Computed values

* Sc2GeO2 (space group I4/mmm): DFT (r2SCAN) min ω_opt(Γ) 62 cm^-1, maximum phonon frequency ω_max at the Gamma point (no NAC) 644 cm^-1
* SrP (space group P-62m): r²SCAN+rVV10 net magnetic moment μ 0.00 μ_B/atom
* Fe5Ni2 (space group I4/mmm): DFT (r2SCAN) density 8.21 g/cm^3, formation energy with respect to competing phases 46 meV/atom, crystal binding energy relative to isolated atoms 4.69 eV/atom, DOS at the Fermi level 0.83 per eV per atom
* YBi(BO3)2 (space group R-3), (01-12) surface plane: DFT (r2SCAN) (remark: perhaps lowered by a distortion) surface energy γ 0.73 J m-2
* Al2IrO6 (space group Pnnm): DFT (r2SCAN) formation enthalpy -2.04 eV/atom
* SrAu2SnS4 (space group I222): r²SCAN+rVV10 density 6.07 g/cm^3, formation energy with respect to competing phases 57 meV/atom, crystal binding energy relative to isolated atoms 3.97 eV/atom
* HfCuSi2 (space group P4/nmm), (102) surface plane: DFT (r2SCAN) work function φ 4.50 eV
* HfTe (space group P-6m2): DFT (r2SCAN) density 10.80 g/cm^3, formation energy with respect to competing phases 42 meV/atom, DOS at the Fermi level 0.09 per eV per atom
* BaNi2Cu3 (space group Cmcm): DFT (r2SCAN) net magnetic moment μ 0.00 μ_B/atom
* olivine-type Na2BeF4: hybrid DFT (HSE06) theoretical smallest direct band-gap energy E_g,dir 9.14 eV
* ScFe2Si2 (space group I4/mmm), (116) surface plane: DFT (r2SCAN) surface energy γ 1.88 J m-2
* KLaCu2As2 (space group P-3m1): DFT (r2SCAN) formation enthalpy -0.82 eV/atom
* ilmenite MgSnO3: hybrid DFT (HSE06) Young's modulus calculated with HSE06 214 GPa, modulus of rigidity 84 GPa, elastic bulk modulus 160 GPa, modulus of rigidity for the most compliant shear plane and direction 65.8 GPa, ratio of minimum linear compressibility to volume compressibility 27.2 %
* V8Co (space group I4/mmm): DFT (r2SCAN) density 6.70 g/cm^3, formation energy with respect to competing phases 4 meV/atom, crystal binding energy relative to isolated atoms 4.74 eV/atom, DOS at the Fermi level 1.11 per eV per atom
* Fe5B3 (space group I4/mcm), (102) surface: DFT (r2SCAN) work function φ 4.71 eV
* CdAl4As4Se (space group R3m): r²SCAN+rVV10 modulus of rigidity 36 GPa, Young's modulus 93 GPa
* BaHf(PO4)2 (space group C2/m): r²SCAN+rVV10 average volume per atom 14.6 Å3/atom
* SrMgF4 (space group Cmc2_1): DFT (r2SCAN) density 3.92 g/cm^3, formation energy with respect to competing phases 18 meV/atom, crystal binding energy relative to isolated atoms 5.19 eV/atom [expt.: SrMgF4 (Cmcm): density = 3.9 g/cm³ (X-ray density, X-ray powder diffraction)]
* La4IrO7 (space group C2/m), (111) surface plane: DFT (r2SCAN) surface energy γ 0.88 J m-2
* Ba3IrO5 (space group Immm): PBEsol+DMFT at 600 K, paramagnetic m*/m_DFT from DMFT 1.38, Sommerfeld coefficient γ per formula unit from DMFT 7.3 mJ/(mol K²), instantaneous local moment (DFT+DMFT) 1.337 Bohr magnetons, long-time local moment from DMFT 0.29 Bohr magnetons, DMFT spectral gap in the paramagnetic state 0.0 eV
* ZnSn2O5 (space group Cmcm): DFT (r2SCAN) first-step weight loss due to O2 release 16.7 %
* Li3TbBi2 (space group P-3m1): DFT (r2SCAN) formation enthalpy -0.82 eV/atom
* BaSiTe3 (space group P-1): hybrid DFT (HSE06) theoretical bandgap 1.56 eV
* Hf2Mn3Ni (space group R-3m): DFT (r2SCAN) average volume per atom 15.5 Å3/atom
* Y2V3O9 (space group P2_1): r²SCAN+U theoretical bandgap 0.66 eV
* PdP2 (space group C2/c): HSE06, with r²SCAN's spin-orbit correction theoretical band-gap energy (E_g) in the PV cell 1.00 eV [expt.: band gap = 0.65 eV]
* As2Te2Se (space group P2_1/c): DFT (r2SCAN) density 5.17 g/cm^3, formation energy with respect to competing phases 1 meV/atom, crystal binding energy relative to isolated atoms 2.61 eV/atom
* hexagonal La2O3 (space group P-3m1): G0W0 with the Bethe-Salpeter equation (from r²SCAN) (remark: estimated for the indirect exciton, with the direct one at 5.45 eV) theoretical optical bandgap at the G0W0/BSE level 5.30 eV [expt.: band gap = 5.4 eV]
* wurtz-stannite AgCd2GaS4, (110) surface plane: r²SCAN+rVV10 VBM depth below vacuum 6.06 eV
* Nb3AlC (space group Cmcm): DFT (r2SCAN) formation enthalpy -0.52 eV/atom
* Ti2V2O7 (space group C2/m): r²SCAN+U spin-spiral stabilization energy relative to the most stable collinear configuration 0.0 meV per magnetic atom, proportion of the spin-twist energy penalty cancelled by competing interactions 0.00 %, angle away from parallel or antiparallel alignment for the spiral's nearest rotating spins 0.00 °, magnitude of the spin-spiral wave vector q 0 ° per nm
* Nb5C2 (space group C2/c): DFT (r2SCAN) net magnetic moment μ 0.00 μ_B/atom